Computed values

Compound & Symmetry & System & Functional & Remark & Result \\
\hline
ordered BaHf0.125Ti0.875O3 & I4mm & V_Hf^{0}, Hf-rich growth conditions & r²SCAN & - & defect formation enthalpy ΔH_f 14.85 eV \\
monoclinic ZrO2 & - & Sr_Zr-Ca_Zr & PBE0 & the host may rearrange around Ca_Zr–Sr_Zr(-2); the host may rearrange around Sr_Zr(0) & binding energy of the complex for Ca_Zr^{2-} + Sr_Zr^{0} ⇌ (Ca_Zr-Sr_Zr)^{2-} (isolated defects minus complex) 0.99 eV \\